crystal  space group  system  theory  remark  result
the aqueous cleavage of the Si-O bond of Si(CH3)2-O in the ring Si(CH3)2O(SiH2O) (a cluster model of a low-k organosilicate) by OH⁻  -  3 further explicit waters, etchant at 1 mol/L, direct path with no adduct  DLPNO-CCSD(T)/CBS//B3LYP-D4 plus ωB97M-V/SMD solvation  this method missed its lab check  complexation free energy at 25 °C (reactant complex minus separated reactants) 35.0 kJ mol⁻¹; Gibbs free energy of the TS relative to separated reactants, Si-O formation with Si-O cleavage and H transfer, at 25 °C 39.8 kJ mol⁻¹; ΔGPC relative to isolated reactants (T = 25 °C) -101.4 kJ mol⁻¹
a-InZnO (In:Zn = 1:2)  -  Zn atom (bonded to 4 O; 2.50 Å from the defect) at interstitial H (charge -1; as a hydroxyl; nearest metals Zn at 2.4 Å, Zn at 2.5 Å, Zn at 2.5 Å, Zn at 2.5 Å and In at 3.1 Å)  LAK on r²SCAN geometries  such values missed their lab check; a learned potential made the glass; it may ionize in a larger cell; metals trap two of the electrons, and in HSE06 such forms are almost never as stable as charge +1; includes a lasting rearrangement of the glass  C_Q (e²qQ/h) of ⁶⁷Zn 21.2 MHz
Al(CH3)3 adsorbed on Mo(110) precovered with 8.0 Cl per nm²  -  1.12 nm² cell  rev-vdW-DF2  a rough estimate, and no saddle; the path's top lies elsewhere  energy barrier for the molecule to penetrate the adlayer, relative to the gas phase 0.31 eV
hydroxyl-terminated bixbyite Y2O3(111) with 3.1 bridging OH groups per square nanometer  -  surface O atom (bonded to H and 3 Y; 0.6 Å below the adsorbate-free surface's top heavy atom) beside reacted hexafluoroacetylacetone (enol) (split into C5HF6O2 (on Y) and H (on O)), 0.52 nm⁻² coverage  r²SCAN+rVV10  other products may be lower  d_O-H 0.96 Å; minimum bond distance r_min(O–Y) 2.34 Å; longest O–Y bond length 2.49 Å
molybdenum interstitial in amorphous Zr2Al2O7  -  net charge +6, Fermi energy at midgap, cell average over ground-state sites  DD-PBE0 on r²SCAN geometries  not checked against measurements; a learned potential made the glass  solution energy with a gas-phase Mo atom as reference -2.83 eV
wurtzite gallium nitride  P63mc  Ta_i center, total spin moment of 1 μB in the +4 charge state and 0 μB in the +3 charge state, with a metastable structure in the +4 charge state  HISS  the same atoms are lower as another defect; an unsure charge correction  ΔQ in the one-dimensional configuration coordinate diagram (+4/+3) 2.62 amu^½ Å; largest single-atom relaxation between charge states +4 and +3 0.14 Å
amorphous Ga-Zn oxide (Ga:Zn = 2:1)  -  O atom (of a hydroxyl; neighbours Ga at 1.93 Å (which has 5 O), Zn at 2.18 Å (5 O), Zn at 2.24 Å (5 O); H at 0.971 Å; 0.97 Å from the defect) at interstitial H (charge +1; as a hydroxyl; nearest metals Ga at 2.3 Å, Zn at 2.6 Å, Zn at 2.6 Å, Ga at 3.0 Å and Zn at 3.3 Å)  LAK ΔSCF on r²SCAN geometries  a learned potential made the glass; without the cell's charged background, about 0.2 eV higher per unit of positive charge  core-electron binding energy shift ΔCEBE of O 1s from the O mean in the defect-free film 1.75 eV
a-InZnO (In:Zn = 1:1)  -  O atom (bonded to 3 In and 1 Zn; 3.13 Å from the defect) at an O vacancy (charge 0; the missing O was bonded to 3 In and 1 Zn; nearest metals Zn at 1.6 Å, In at 2.0 Å, In at 2.0 Å, In at 2.9 Å and In at 3.1 Å)  LAK on r²SCAN geometries  such values missed their lab check; a learned potential made the glass  ¹⁷O C_Q -0.77 MHz
bare C54-TiSi2(001)  -  recoil ejection of Ti from the surface, Ti launched straight out along the surface normal, 2×Ti-Ti + 8×Ti-Si bonds, 0.07 Å under the highest atom, A = 1.57 nm², T = 0 K  PBEsol on r²SCAN geometries  not checked against measurements; the free atom's calculated spin isn't the real one's  frozen-geometry removal energy E_rem of neutral Ti 7.75 eV
one H bound in an O vacancy of amorphous InGaSnZnO (atomic ratio In:Ga:Sn:Zn = 2:1:1:2)  -  Fermi level at the CB minimum, reservoirs ½O2 and ½H2  HSE06 (relaxed in HSE06)  a learned potential made the glass; not checked against measurements; some of its traps are shallow in r2SCAN, and may ionise in a larger cell; at some sites another trap is over 1 eV lower  standard deviation of the formation energy over sites, charge state -1 0.52 eV
a W vacancy near the interface of amorphous HfO2 on monolayer WS2  -  3.1 Å into the monolayer WS2 from interface 2, at a site bonded to 6 S  TASK  one site in one model; one charge is only metastable; the carrier is trapped on other atoms nearby; the same calculation in HSE06 missed its lab check  Et − EV (-2/-3, ML WS2) 1.89 eV
rutile titanium dioxide  P42/mnm  Au_Ti center, charge -3, atom: O with 2 Ti at 1.86 Å and 1 Au at 2.09 Å, 2.1 Å from the defect  r2SCAN  -  ground-state partial charge on oxygen from Bader analysis -1.06 e; Bader charge difference Δq of O (defective minus pristine crystal) 0.11 e